Computed values

trinickel aluminide (Ni3Al) in Pm-3m, No. 221, Cu₃Au-type, simple shear on the (111) plane in the [-1-12] direction, other stress components relaxed / DFT (PBEsol) (remark: past the first instability in PBEsol) / shortest Ni–Ni bond length at peak stress among bonds present in the unstrained crystal: 2.32 Å / maximum Ni-Ni distance at maximum stress among pairs that are neighbors at zero strain: 2.78 Å / smallest nickel–aluminum separation at maximum stress between atoms that were neighbours at zero strain: 2.32 Å / length of the longest original Ni–Al bond at the stress maximum: 2.78 Å